Calculated properties

[HSE] trigonal SrIn2AsP (space group P-3m1): computed band gap Eg = 0.64 eV